* Sr2TlInBr5Cl (P1): optB88-vdW (remark: doubtful: it includes the strain energy of another functional's geometry) formation enthalpy -1.89 eV/atom
* Cu2Sc2STe3 (C2): r²SCAN+D3(BJ) formation enthalpy -1.00 eV/atom
* Mg2Y2Au2AgZn (P-4m2): r2SCAN formation enthalpy -0.59 eV/atom
* NiAuTe (F-43m): r2SCAN formation enthalpy 0.03 eV/atom
* Y2CN2O2 (P6_3/mmc): WC (remark: doubtful: it includes the strain energy of another functional's geometry) formation enthalpy -2.26 eV/atom
* BaPdAgZn (R3m): TPSS formation enthalpy -0.34 eV/atom
* CaZnGa (P63/mmc): HSE06 formation enthalpy -0.41 eV/atom
* TiMo2Ru (Immm): SOGGA formation enthalpy -0.21 eV/atom
* Zr4N (Cmmm): MS-PBEl formation enthalpy -0.70 eV/atom
* Pb3SnSSe3 (Cm): PET-MAD-S 1.6 (machine-learned potential) formation enthalpy -0.62 eV/atom
* AgTl2TaO4 (Cm): HSE06 formation enthalpy -1.51 eV/atom
* SrCaTiPtO6 (I-4): LAK (remark: doubtful: it includes the strain energy of another functional's geometry) formation enthalpy -2.63 eV/atom
* ZrHfNi2Ge4 (P4mm): r2SCAN formation enthalpy -0.55 eV/atom
* Ge5SnN8 (R-3m): r2SCAN formation enthalpy 0.03 eV/atom
* LiMgBi (P6_3mc): PBEsol formation enthalpy -0.38 eV/atom
* Na2Al2Po3Te (Fmm2): PET-MAD-S 1.6 (machine-learned potential) formation enthalpy -0.66 eV/atom
* AgAu5In (Cm): vdW-DF2 formation enthalpy -0.06 eV/atom
* In2PbCl2Br2 (C2/m): r²SCAN+rVV10 formation enthalpy -1.08 eV/atom
* PbSn3Se4 (Cmmm): PBEsol formation enthalpy -0.47 eV/atom
* Y4Se3STe2 (C2): PBEsol formation enthalpy -1.77 eV/atom
* SnGe4Se4Te (R3m): r2SCAN (remark: doubtful: it includes the strain energy of another functional's geometry) formation enthalpy -0.17 eV/atom
* In3GaBi4S4 (P1): BEEF-vdW formation enthalpy -0.37 eV/atom
* Pb2Ge3SeTe4 (Imm2): r²SCAN+rVV10 formation enthalpy -0.20 eV/atom
* ZrPtGa2 (Cmcm): rev-vdW-DF2 (remark: doubtful: it includes the strain energy of another functional's geometry) formation enthalpy -0.78 eV/atom